Simulation summary

r²SCAN gives Sc at the Σ3 (111)[1-10] symmetric tilt grain boundary of bcc Mo (one segregated atom for every 0.69 nm² of boundary) (remark: only its sign was checked against measurements) a Rice-Wang change in the work of separation per solute atom (negative if embrittling) (solute at its most stable site on either fracture surface) of -1.00 eV and a change in the work of separation per area (solute at its most stable site on either fracture surface) of -0.23 J/m².